We ran RPBE ΔSCF on r2SCAN+rVV10 geometries on a surface Co atom (bonded to 9 Co, and to I and Hf of the adsorbate; level with the adsorbate-free surface's top heavy atom; one of 2 alike) beside intact adsorbed HfI4 on bare (0001)-oriented cobalt surface (coverage 1.19 per nm²) (remark: its lab check passed, but had no case like this; about the mean of a spin-split line) and found that its Co 2p3/2 core-level shift with respect to the substrate line is -0.16 eV.
We ran r2SCAN ΔSCF on r2SCAN+rVV10 geometries on a Co atom (bonded to 4 C and Co) of intact adsorbed Co2(CO)8 on CoSi2(111) (bare, Si-Co-Si termination) (coverage 0.91 per nm²) (remark: its lab check passed, but had no case like this; at best metastable, as a reacted form is lower; a charge-transfer final state, so the main line may lie higher; less sure for a transition metal in a compound) and found that its Co 2p3/2 core-level shift with respect to the substrate line is 1.87 eV and its final-state contribution to the Co 2p3/2 core-level shift relative to the substrate peak is 0.10 eV.
We ran PBEsol ΔSCF on r2SCAN+rVV10 geometries on a Co atom (in C12H10Co2O6; bonded to 6 C) of reacted dicobalt hexacarbonyl tert-butylacetylene (rearranged) on clean AlN(10-10) slab (coverage 0.59 per nm²) (remark: not checked against measurements; other products may be lower; less sure, as electrons probably drifted into a level that the hole pulls down; less sure for a transition metal in a compound) and found that its core-level Co 2p3/2 binding-energy shift (relative to Co bonded to 5 C and Co in gaseous CCTBA) is -1.14 eV.
When a Co atom (in C12H9Co2O6; bonded to 5 C and Co; one of 2 alike) of reacted dicobalt hexacarbonyl tert-butylacetylene (split into C12H9Co2O6 (on N and Si) and H (on N)) on pristine β-Si3N4(0001) (coverage 0.67 per nm²) is calculated with r2SCAN ΔSCF on r2SCAN+rVV10 geometries (remark: not checked against measurements; the surface is metastable, as it has a lower form; other products may be lower; less sure for a transition metal in a compound), the core-level Co 2p3/2 binding-energy shift (relative to Co bonded to 5 C and Co in gaseous CCTBA) is -0.93 eV, the initial-state part of the Co 2p3/2 shift (relative to Co bonded to 5 C and Co in gaseous CCTBA) is 0.15 eV and the final-state (screening) part of the Co 2p3/2 shift (relative to Co bonded to 5 C and Co in gaseous CCTBA) is -1.08 eV.
We ran PBEsol ΔSCF on r2SCAN+rVV10 geometries on a Co atom (in C11H10Co2O5; bonded to 4 C and Co, and to Mo of the surface) of the adsorbed product of the step CCTBA → CO* + C11H10Co2O5* (CCTBA dissociates at its Co-C bond) on bare (110)-oriented molybdenum surface (coverage 0.89 per nm²) (remark: not checked against measurements; the product may have lower forms; less sure for a transition metal in a compound) and found that its core-level Co 2p3/2 binding-energy shift (relative to Co bonded to 5 C and Co in gaseous CCTBA, after adding the adsorbate-free surface's work function) is -2.83 eV.
We ran r2SCAN ΔSCF on r2SCAN+rVV10 geometries on a Co atom (in C5H5Co; bonded to 5 C, and to 2 O of the surface) of the adsorbed product of the step O-H* + CoCp2 → O-Co(C5H5)* + CpH on OH-terminated m-HfO2(-111) (terminal OH: 2.3 nm⁻², bridging OH: 2.3 nm⁻²) (coverage 0.76 per nm²) (remark: not checked against measurements; the product may have lower forms; less sure, as electrons probably drifted into a level that the hole pulls down; about the mean of a spin-split line; less sure for a transition metal in a compound) and found that its core-level Co 2p3/2 binding-energy shift relative to Co bonded to 7 C in gaseous CoCp(CO)2 is -1.71 eV and its final-state (screening) part of the Co 2p3/2 shift (relative to Co bonded to 7 C in gaseous CoCp(CO)2) is -1.04 eV.
We ran HSE06 ΔSCF on r2SCAN+rVV10 geometries on a Co atom (bonded to 7 C) of intact adsorbed CoCp(CO)2 on pristine anatase TiO2(101) (coverage 0.86 per nm²) (remark: not checked against measurements; less sure for a transition metal in a compound) and found that its core-level Co 2p3/2 binding-energy shift relative to Co bonded to 7 C in gaseous CoCp(CO)2 is -0.14 eV.